At the PBE+U level, Sr2Ca2V3O10 (I4/mmm) shows a ΔEf of -2.9 eV per atom.
According to DFT-PBE, Al2GaBAs4 (#8) (at 2 GPa) has a lattice parameter along the a axis of 27.00 Å, a lattice constant b of 3.771 Å, a c lattice constant of 6.561 Å, a crystal density of 4.322 g cm⁻³, a ⟨dNN⟩ of 2.300 Å and a shortest Ga–neighbor distance in the first coordination shell of 2.390 Å.
According to PBE+D3(BJ), In2NP (#156) has a volume per atom of 20 Å³ per atom.
At the MACE-MPA-0 (machine-learned potential) level, B20 manganese silicide (#198) (+1% biaxial strain in the (001) plane, other dimensions held) shows an E_strained − E_unstrained of 3.060 meV per atom and a mean biaxial stress (tension positive) of 4.070 GPa.
According to DFT-PBE, PbSnSSe (Pmm2) has a ΔEf of -0.5 eV per atom.
According to rev-vdW-DF2, TaSbBr (#156) has a ⟨vF⟩ of 4.799 10⁵ m/s.
At the PET-OMat-S (machine-learned potential) level, Pb2W (#180) shows a volume per atom of 23 Å³ per atom.
According to r2SCAN+D3(BJ), BeBrCl (#46) (+1% uniaxial strain along [001]) has a calculated Eg of 6.4 eV.